Computed values

| Compound | Case | Functional | Remark | Trap energy E<sub>T</sub> − E<sub>V</sub> for the +3/+2 transition, with respect to the a-InGaZnO<sub>4</sub> valence band [eV] |
|---|---|---|---|---|
| V_O + N near the interface of a-SiO<sub>2</sub> on a-InGaZnO<sub>4</sub> | d<sub>int</sub> = 5.6 Å (in a-SiO<sub>2</sub>, from interface #1) | HSE06 hybrid DFT | one site in one model; includes a wider rearrangement of the stack; an unsure charge correction; this method missed its lab check | 1.09 |